{"formula": "amorphous In-Ga-Zn oxide (In:Ga:Zn = 1:2:1)", "case": "O atom (bonded to 2 In and 2 Ga at 1.87 to 2.48 Å), defect-free, quenched sample 1", "xc": "LAK on r²SCAN geometries", "remark": "such values missed their lab check; a learned potential made the glass", "oxygen-17 quadrupolar coupling C_Q [MHz]": 2.54}
{"formula": "PdAl", "sg": "P213", "xc": "rev-vdW-DF2", "volume per atom [Å^3/atom]": 15}
{"formula": "reaction Ni(dmap)* + O* → Ni(CH3N(CH3)CH2C(CH3)O)* + OH* on Ni(111)", "case": "dmap: 1-dimethylamino-2-propoxide", "xc": "r²SCAN+rVV10//rev-vdW-DF2", "remark": "this method puts whole depositions too far uphill", "reaction energy E_rxn, non-interacting separate adsorbates [eV]": 0.37}
{"formula": "gas-phase protolysis CoCp2 + N2H4 → Co(NH2NH)Cp + CpH", "xc": "PW6B95-D3(BJ)//ωB97X-D3(BJ)", "remark": "the same calculation in ωB97M-V missed its lab check on activation energies", "activation enthalpy at 298 K relative to the separated reactants on the doublet surface [kJ/mol]": 127.1}